DFT results

DFT-PBEsol run on LaYAl2O6 [Imm2], under an applied pressure of 3 GPa finished: CBM effective mass = 0.76 m_e
revTPSS run on K4WO5 [I4] finished: CBM effective mass = 0.71 m_e
TASK run on CaCdPH [P63mc], (0001) in-plane biaxial strain of +2% (remark: doubtful) finished: CBM effective mass = 0.47 m_e
TASK run on LuSF [R-3m] finished: CBM effective mass = 0.56 m_e
WC run on cubic BaZrO3 [Pm-3m] finished: CBM effective mass = 0.47 m_e
GLLB-SC run on double perovskite Sr2AlNbO6, uniaxially strained by +3.6% along [111] finished: CBM effective mass = 1.17 m_e
MGGAC run on Cd4GeSiO8 [P2/m] finished: CBM effective mass = 0.22 m_e
DFT-PBEsol run on A-type Y2O3 [P-3m1], -2% uniaxial strain along [11-20] finished: CBM effective mass = 0.78 m_e
DFT (r2SCAN) run on SrZnYTaO6 [F-43m] (remark: doubtful: two programs disagree under PBEsol) finished: CBM effective mass = 0.77 m_e
DFT (r2SCAN) run on ordered CuGa0.5Al0.5S2 [I-4], uniaxially strained by +3% along [110], zero transverse strain finished: CBM effective mass = 0.22 m_e
DFT (r2SCAN) run on SrHOF [P63mc], applied [1-100]–[11-20] shear of +4.5% finished: CBM effective mass = 0.50 m_e
optB88-vdW run on HgInTeI [P3m1], (0001) in-plane biaxial strain of +0.8% finished: CBM effective mass = 0.12 m_e
DFT (LDA) run on HfMo2S8 [P-3m1] finished: CBM effective mass = 0.77 m_e
BLYP+D3(BJ) run on C8H8N2O2 [C2/c] finished: CBM effective mass = 2.47 m_e
rev-vdW-DF2 run on CTe2 [Pbcn] finished: CBM effective mass = 0.58 m_e
mBJ run on CaZnO2 [Pmmn] finished: CBM effective mass = 0.42 m_e